DFT results

TaRhCoZn in I-4m2, no. 119, neutral Co-on-Rh antisite, 32-atom simulation cell / r2SCAN meta-GGA / average outward relaxation of the first-neighbor shell around the defect: -0.039 angstrom / largest atomic shift in the host crystal: 0.050 angstrom
Y2CoAl in P4/mmm, no. 123, Hg atom occupying an Al lattice site, sublattice concentration 1/8 / PBEsol+DMFT / max. long-lived d moment (PM state): 0.635 μ_B / largest equal-time local magnetic moment of any d shell: 1.538 μ_B
Hf3AlN in Cmcm, no. 63, Cd atom occupying an Al lattice site, sublattice concentration 1/6 / DFT (PBEsol) / energy of substitution: 0.97 eV
TiRuRhAl in F-43m, no. 216, Si atom occupying an Al lattice site, sublattice concentration 1/8 / vdW-DF-cx / D(E) averaged from about 0.4 eV below to about 0.4 eV above EF: 0.366 states/eV per atom